DFT results

At the r2SCAN level, KNd2S3 (P63/mmc, no. 194) shows a width of the transparency window above the lowest plasmon of 0.16 eV, a width of the photon-energy range with indefinite permittivity of 1.00 eV, a C* of 24, a L* of 53, an a* (CIE 1976 L*a*b*) of 14 and a CIE b* of 20. According to r2SCAN, yttrium dodecaboride (Fm-3m, no. 225) has a width of the transparency window above the lowest plasmon of 0.00 eV, a width of the photon-energy range with indefinite permittivity of 0.00 eV, a C* of 5, a L* of 64, an a* (CIE 1976 L*a*b*) of -2 and a CIE b* of -5. At the r2SCAN level, barium bismuth oxide (Pm-3m, no. 221) shows a width of the transparency window above the lowest plasmon of 0.93 eV, a width of the photon-energy range with indefinite permittivity of 0.00 eV, a C* of 27, a L* of 25, an a* (CIE 1976 L*a*b*) of -5 and a CIE b* of -26. According to r2SCAN, Y3CSe2 (P-3m1, no. 164) has a width of the transparency window above the lowest plasmon of 0.19 eV, a width of the photon-energy range with indefinite permittivity of 0.00 eV, a C* of 3, a L* of 59, an a* (CIE 1976 L*a*b*) of -3 and a CIE b* of 0.0. At the r2SCAN level, Sc2ZrN3 (C2/m, no. 12) shows a width of the transparency window above the lowest plasmon of 0.68 eV, a width of the photon-energy range with indefinite permittivity of 0.00 eV, a C* of 57, a L* of 36, an a* (CIE 1976 L*a*b*) of 52 and a CIE b* of -24. At the r²SCAN+rVV10 level, Zr7N8 (P-1, no. 2) shows a width of the transparency window above the lowest plasmon of 0.00 eV, a width of the photon-energy range with indefinite permittivity of 0.00 eV, a C* of 44, a L* of 68, an a* (CIE 1976 L*a*b*) of 22 and a CIE b* of 39. According to r²SCAN+rVV10, SrLaTe2 (P-3m1) has a width of the transparency window above the lowest plasmon of 0.00 eV, a width of the photon-energy range with indefinite permittivity of 0.26 eV, a C* of 13, a L* of 43, an a* (CIE 1976 L*a*b*) of 6 and a CIE b* of -11. At the r²SCAN+rVV10 level, Li2Sr2Nb3O10 (I4/mmm, no. 139) shows a width of the transparency window above the lowest plasmon of 2.46 eV, a width of the photon-energy range with indefinite permittivity of 0.60 eV, a C* of 11, a L* of 35, an a* (CIE 1976 L*a*b*) of -3 and a CIE b* of -10. According to r2SCAN, NaBaB12 (Fm-3m) has a width of the transparency window above the lowest plasmon of 0.97 eV, a width of the photon-energy range with indefinite permittivity of 0.00 eV, a C* of 22, a L* of 45, an a* (CIE 1976 L*a*b*) of -4 and a CIE b* of -22. According to r2SCAN, ZnIn5O8 (F-43m, no. 216) has a width of the transparency window above the lowest plasmon of 2.83 eV, a width of the photon-energy range with indefinite permittivity of 0.00 eV, a C* of 19, a L* of 18, an a* (CIE 1976 L*a*b*) of -2 and a CIE b* of -19. According to r²SCAN+rVV10, Y3Te4 (C2/m, no. 12) has a width of the transparency window above the lowest plasmon of 0.29 eV, a width of the photon-energy range with indefinite permittivity of 0.00 eV, a C* of 9, a L* of 60, an a* (CIE 1976 L*a*b*) of -3 and a CIE b* of -9. According to r²SCAN+rVV10, Bi3SeS3 (P21/m, no. 11) has a width of the transparency window above the lowest plasmon of 0.00 eV, a width of the photon-energy range with indefinite permittivity of 0.85 eV, a C* of 4, a L* of 76, an a* (CIE 1976 L*a*b*) of -4 and a CIE b* of -1. At the r2SCAN level, Y5GeTe5 (C2/m, no. 12) shows a width of the transparency window above the lowest plasmon of 0.36 eV, a width of the photon-energy range with indefinite permittivity of 0.00 eV, a C* of 6, a L* of 61, an a* (CIE 1976 L*a*b*) of 0.00 and a CIE b* of -6. At the r2SCAN level, LiMgPtGe (F-43m, no. 216) shows a width of the transparency window above the lowest plasmon of 0.00 eV, a width of the photon-energy range with indefinite permittivity of 0.00 eV, a C* of 42, a L* of 53, an a* (CIE 1976 L*a*b*) of 38 and a CIE b* of -17. At the r²SCAN+rVV10 level, ScHf2N3 (P-3m1, no. 164) shows a width of the transparency window above the lowest plasmon of 0.18 eV, a width of the photon-energy range with indefinite permittivity of 0.00 eV, a C* of 39, a L* of 95, an a* (CIE 1976 L*a*b*) of -12 and a CIE b* of 37. According to r2SCAN, Sc4Se3S2 (C2/m) has a width of the transparency window above the lowest plasmon of 0.00 eV, a width of the photon-energy range with indefinite permittivity of 0.00 eV, a C* of 20, a L* of 43.9, an a* (CIE 1976 L*a*b*) of 0.00 and a CIE b* of -20. At the r2SCAN level, Ca4LaTe5 (I4/m, no. 87) shows a width of the transparency window above the lowest plasmon of 0.04 eV, a width of the photon-energy range with indefinite permittivity of 0.00 eV, a C* of 11, a L* of 50, an a* (CIE 1976 L*a*b*) of -1 and a CIE b* of -11. At the r2SCAN level, BaAlGeF (P4/nmm) shows a width of the transparency window above the lowest plasmon of 0.06 eV, a width of the photon-energy range with indefinite permittivity of 0.15 eV, a C* of 14, a L* of 65, an a* (CIE 1976 L*a*b*) of 2 and a CIE b* of -13. According to r²SCAN+rVV10, Tm3S4 (Cmmm, no. 65) has a width of the transparency window above the lowest plasmon of 1.61 eV, a width of the photon-energy range with indefinite permittivity of 0.26 eV, a C* of 14, a L* of 38, an a* (CIE 1976 L*a*b*) of -4 and a CIE b* of -13. At the r²SCAN+rVV10 level, GaTa4Te4Se4 (F-43m) shows a width of the transparency window above the lowest plasmon of 0.00 eV, a width of the photon-energy range with indefinite permittivity of 0.00 eV, a C* of 4, a L* of 63.9, an a* (CIE 1976 L*a*b*) of 4 and a CIE b* of 0.0. At the r2SCAN level, HfZr5N6 (C2/m, no. 12) shows a width of the transparency window above the lowest plasmon of 0.16 eV, a width of the photon-energy range with indefinite permittivity of 0.00 eV, a C* of 8, a L* of 97, an a* (CIE 1976 L*a*b*) of -2 and a CIE b* of 8. According to r2SCAN, NaCl-type scandium monoarsenide has a width of the transparency window above the lowest plasmon of 0.00 eV, a width of the photon-energy range with indefinite permittivity of 0.00 eV, a C* of 1, a L* of 71, an a* (CIE 1976 L*a*b*) of 0.00 and a CIE b* of 1. At the r2SCAN level, Ba4SnSb (I41/amd) shows a width of the transparency window above the lowest plasmon of 0.35 eV, a width of the photon-energy range with indefinite permittivity of 0.00 eV, a C* of 6, a L* of 65, an a* (CIE 1976 L*a*b*) of 3 and a CIE b* of -5. According to r2SCAN, Sr2CoOsO6 (I4/m) has a width of the transparency window above the lowest plasmon of 0.00 eV, a C* of 16, a L* of 48, an a* (CIE 1976 L*a*b*) of 16, a CIE b* of 1 and a smallest eigenvalue of the plasma frequency tensor of 0.89 eV.